tetragonal Au2La in I4/mmm, No. 139; phonons alone in PBEsol, at 300 K; electron MFP at room temperature: 6.9 nm
rhombohedral InGeTe3 in R-3, No. 148; r2SCAN meta-GGA; effective hole mass m_h* along the direction of largest mass: 2.33 m_0; valence-band DOS effective mass: 3.84 m_0; energy separation between the highest and second-highest valence bands at the VBM k-point: 0.26 eV; smallest energy separation to the next band among states near the valence band maximum: 0.00 eV; heavier-carrier mean m*: 0.65 m_0
orthorhombic In3ICl2 in Cmcm, No. 63; r²SCAN+rVV10; crystallographic density D_x: 4.89 g/cm^3; energy above the lowest-energy combination of other phases: 16 meV/atom; cohesive energy: 2.83 eV atom⁻¹
ThAu2 in P6/mmm; r2SCAN meta-GGA; resistivity ρ at 300 K: 21.6 μΩ-cm
triclinic HgH2PO4 in P-1, No. 2; the Bethe-Salpeter equation (on r²SCAN's bands); Bethe-Salpeter binding energy E_b of the first singlet exciton: 0.988 eV; energy separation from S_1 to the first bright excitonic state: 0.000 meV; energy of the first non-dark singlet exciton relative to the lowest singlet: 0.000 meV; first bright exciton's total oscillator strength: 2.45 per nm³; lowest bright exciton oscillator strength for optimally polarised light: 7.4 per nm³; singlet–triplet exchange splitting of the lowest exciton: 812.8 meV
tetragonal HfMgY2Sb2 in P-4m2, No. 115; r2SCAN meta-GGA; magnetic moment per atom: 0.00 μB/atom
Ni3Si6As2P7 in Imm2; r2SCAN meta-GGA; crystallographic density D_x: 3.71 g/cm^3; energy above the lowest-energy combination of other phases: 35 meV/atom; cohesive energy: 4.23 eV atom⁻¹; Fermi-level density of states: 0.21 per eV per atom
LiSrP in Pnma; DFT (PBEsol); crystallographic density D_x: 3.31 g/cm^3
rock-salt InAs in Fm-3m, No. 225; r2SCAN meta-GGA; E_f: -0.15 eV atom⁻¹; vs lab value: InAs (F-43m): formation enthalpy -58.6 kJ/mol, or -0.304 eV/atom (298 K)
LiTi2N3 in Cmcm; r²SCAN+rVV10; E_f: -1.61 eV atom⁻¹
monoclinic Zn2As3Br in C2/c, No. 15; a calculation of effective masses (r²SCAN on HSE06's structure, without spin-orbit coupling); hole effective mass in the lightest direction: 0.45 m_0; effective hole mass m_h* along the direction of largest mass: 1.01 m_0; energy separation between the highest and second-highest valence bands at the VBM k-point: 0.51 eV; smallest splitting between the lowest and next conduction bands near the conduction band minimum: 0.81 eV; smallest energy separation to the next band among states near the valence band maximum: 0.22 eV; larger of mean m_e* and mean m_h* at the r²SCAN level: 0.72 m_0
tetragonal SrNaP in P4/nmm, No. 129; r2SCAN meta-GGA; calculated band-gap energy: 1.51 eV
cubic PtPdLu2 in Fm-3m, No. 225; r2SCAN meta-GGA; E_f: -1.16 eV atom⁻¹
tetragonal YBrF in P4/nmm, No. 129; optB86b-vdW; E_f: -2.52 eV atom⁻¹
orthorhombic Zr3Ac2O9 in Pmma, No. 51; r2SCAN meta-GGA; crystallographic density D_x: 6.85 g/cm^3; energy above the lowest-energy combination of other phases: 29 meV/atom; cohesive energy: 7.28 eV atom⁻¹
orthorhombic BaSbS2F in Pmn2_1, No. 31; r²SCAN, static, by perturbation theory; powder average of the second-order non-linear coefficient d at zero frequency: 399.27 pm/V; max. static d_eff (all polarizations parallel): 700.48 pm/V
rhombohedral LaTlS2 in R-3m, No. 166; r²SCAN+rVV10; crystallographic density D_x: 5.86 g/cm^3; energy above the lowest-energy combination of other phases: 8 meV/atom; cohesive energy: 4.92 eV atom⁻¹
trigonal Cr2ScKO8 in P-3, No. 147; r2SCAN meta-GGA; high-frequency dielectric constant: 3.38; frequency of the lowest-lying optical mode: 23 cm^-1; highest zone-centre vibrational frequency including the LO shift: 1052 cm^-1; greatest of the three principal refractive indices: 1.88; maximum principal-axis Born charge Z* for Sc: 5.96 e
trigonal Bi2Te in P-3m1, No. 164; r²SCAN, for the best-conducting or the mean polarisation; lowest plasmon energy (best-conducting or mean polarization): 5.45 eV
trigonal Tl2GeF6 in P-3m1, No. 164; HSE06 hybrid DFT; E_f: -2.35 eV atom⁻¹
orthorhombic TaCuTl2Se4 in Fddd, No. 70; DFT (PBE); effective hole mass m_h* along the direction of largest mass: 3.64 m_0; valence-band DOS effective mass: 2.15 m_0; energy separation between the highest and second-highest valence bands at the VBM k-point: 0.52 eV; smallest energy separation to the next band among states near the valence band maximum: 0.26 eV
monoclinic MoTiHgO6 in Cm, No. 8; r²SCAN+D4; cell volume per atom: 12.8 Å³/atom
hexagonal Pt4PrB in P6/mmm, No. 191; DFT (PBEsol) (remark: 4f moments left out); magnetic moment per atom: 0.00 μB/atom
monoclinic KSbS2 in C2/c, No. 15; r²SCAN+rVV10; crystallographic density D_x: 3.26 g/cm^3; energy above the lowest-energy combination of other phases: -24 meV/atom; cohesive energy: 3.34 eV atom⁻¹; vs lab value: density 3.26 g/cm³ (monoclinic, X-ray density)